r²SCAN predicts that an In atom (neighbours O at 1.99, 2.02, 2.15 and 2.24 Å; nearest metal Ga at 2.90 Å; 2.22 Å from the defect) at an O vacancy (charge +2; the missing O was bonded to 2 In and 1 Ga; nearest metals In at 2.2 Å, Ga at 2.3 Å, Zn at 2.8 Å and In at 3.3 Å) in amorphous InGaZnO4 of low density (4.75 g/cm³) (remark: such values missed their lab check, which had only other elements; a learned potential made the glass; includes a lasting rearrangement of the glass) has a ¹¹⁵In NMR quadrupolar coupling parameter C_Q of 610 MHz and an EFG tensor asymmetry of 0.82.
r2SCAN ΔSCF on r2SCAN+rVV10 geometries predicts that an O atom (bonded to S, and to Ru of the surface; one of 2 alike) of intact adsorbed SO2 on bare Ru(0001) surface (0.99 nm⁻² coverage) (remark: not checked against measurements) has an O 1s CLS vs. S-bonded O in gas-phase SO₂ (WF of the adsorbate-free surface added) of -4.60 eV, an initial-state term of ΔE_B(O 1s) relative to O attached to S in SO₂ gas, after adding the work function Φ of the adsorbate-free surface of -0.61 eV and a core-hole screening part of the O 1s CLS relative to O bonded to S in an isolated SO₂ molecule, with the pre-adsorption surface work function added to the binding energy of -3.99 eV.
r2SCAN+rVV10 gives a C atom (in C5H13O2Si; bonded to 2 H and 2 C) of the adsorbed product of the step O-H* + Si(nPr)(OMe)3 → O-Si(nPr)(OMe)2* + MeOH on hydroxylated (1̄11) surface of monoclinic HfO₂ with 2.3 terminal and 2.3 bridging OH groups per nm² (0.76 nm⁻² coverage) (remark: the product may have lower forms) a d(C–H) of 1.09 angstrom, a minimum C–C bond length of 1.52 angstrom, a longest C–C bond length of 1.53 angstrom and a height relative to the topmost heavy atom of the surface before adsorption of 2.8 angstrom.
r2SCAN on r2SCAN+rVV10 geometries predicts that one He atom in amorphous SiO2 of low density (at one cell's bottleneck, in a ring of 9 Si and 9 O atoms, centred 2.69 Å from the nearest atom of the undisturbed glass, closest contact He to O 2.71 Å) (remark: not checked against measurements; the glass is a bond-switching model) has an E_TS − E_gas for permeation (TS: highest point of the easiest path through the glass, gas: free-gas reference state) of 0.03 eV and an activation energy for diffusion, from the most stable site to the top of the easiest path through the glass of 0.03 eV.
r2SCAN+rVV10 gives Cu_3 on clean Si(100)-p(2×2) with buckled dimers (minimum-energy piled-up or vertical arrangement) (remark: may include a change of the surface itself; an atom lies within the surface) a min. d(Cu–Cu), intracluster of 2.47 angstrom, a distance to the nearest surface Si atom of 2.27 angstrom, a cluster charge by Bader (QTAIM) partitioning of -0.03 e, a sum of the Hirshfeld spin moments of the cluster atoms of 0.0 μ_B and an adhesion energy relative to the free cluster frozen in its supported geometry (positive = bound) of 7.30 eV.
scalar-relativistic CCSD(T) predicts that a neutral K atom interacting with a neutral Hf atom in vacuum (CM-frame energies, classical scattering off the repulsive wall of the lowest electronic state found) (remark: not checked against measurements) has an elastic momentum-transfer cross section Q_m at 100 eV of 4.38 Å², an elastic momentum-transfer cross section Q_m at 300 eV of 2.63 Å² and an elastic momentum-transfer cross section Q_m at 1000 eV of 1.40 Å².
transition-state theory on optB88-vdW//r2SCAN+rVV10 predicts that the reaction O-H* + WF6 → O-WF5* + HF at a full inhibitor layer of acetic acid (bound by AcOH + OH* → C2H3O2* + H2O; 5.4 per nm²), less one molecule per cell, on amorphous Al₂O₃ surface bearing 7.2 OH groups per nm² (1.11 nm² supercell, gas pressure 10 Pa) (remark: not checked against measurements; one patch of a glass that a learned potential made; the reference layer relaxed to a lower form; the slab has a lower form; with estimated vibrations) has an Arrhenius parameter E_a for the rate constant from the adsorbed state at 400 °C of 1.68 eV, a log10 of the surface reaction rate constant relative to the adsorbed state, k in s⁻¹, T = 400 °C of -1.6, a log k_b (base 10, backward reaction, s⁻¹) at 400 °C of 8.0 and a log10 of the reactive sticking probability at 400 °C of -13.2.
HSE06 on r2SCAN geometries gives shear displacement of 1/2[110] across the (001) slip plane in indium antimonide (InSb) in F4̄3m (slip between atomic layers separated by 1.64 Å) (remark: not checked against measurements; the cell has little or no gap) a γ_us (normal relaxation only) of 1312 mJ/m².
RPBE-D3//r2SCAN+rVV10 gives AlEt3 adsorbed on amorphous Si3N4 with 4.3 NH2 and 4.3 NH per nm² (not dissociated, surface concentration 0.86E14 cm-2) (remark: not checked against measurements; one small patch, and a learned potential made the glass; counts from the monomer, though the vapour can be largely dimers; the surface is metastable, as it has a lower form) an adsorption energy, defined as E(adsorbate/surface) − E(surface) − E(free adsorbate) of -1.66 eV.
LDA on r2SCAN+rVV10 geometries predicts that an unsupported orthorhombic SnO₂(110) film (α-PbO₂ type, Pbcn, 3 cation layers) (clean slab, indexed to a 4.7 × 5.7 × 5.2 Å bulk cell) (remark: not checked against measurements) has a surface energy σ (mean of both faces) of 1.52 J/m², a relative energy E_rel (bulk P42/mnm rutile = 0) of 650.8 meV per cation, a parent-crystal energy referenced to the bulk P42/mnm rutile phase of 36.8 meV per cation and an absolute electrostatic potential energy difference between the vacuum regions on either side of the slab of 0.00 eV.
HSE06 predicts that a Ga dangling bond (backed by three N) with added H near the interface of SiO2 on the polar faces of GaN (0.7 Å inside GaN from interface 1, SiO₂/GaN on the (0001) Ga face) (remark: one site in one model; a metastable level; a lower structure may be missing; the passivant doesn't stay bonded at the defect; the defect moves or rebonds away from this site; its depth differs with its charge; this method missed its lab check) has a (+2/+1) charge transition level above the VBM of GaN of 2.45 eV.
r²SCAN predicts that Re on Mo's site in Mo in Im-3m has a relaxation volume in a 216-site supercell of -0.9 Å3, a shortest defect–Mo distance of 2.73 angstrom and a QTAIM charge of the Re defect atom of -0.83 e.
LDA on rescaled PBEsol geometries predicts that the type-B ledge (close-packed, with a triangular microfacet as its riser) on the (111)-oriented surface of Al in Fm3̄m (vicinal model: unreconstructed (775), single-height steps, terrace width = 15.6 Å) (remark: the same calculation in r2SCAN+rVV10 missed its lab check) has a formation energy per step-edge period of 254 meV and a step formation energy β per unit length of 90.0 meV/Å.
PBE0-D3(BJ)//ωB97X-D3(BJ) predicts that the gas-phase dissociative electron attachment e⁻ + SiEt2Cl2 → SiEtCl2⁻ + C2H5 (remark: not checked against measurements) has a thermochemical threshold at 0 K of 1.58 eV.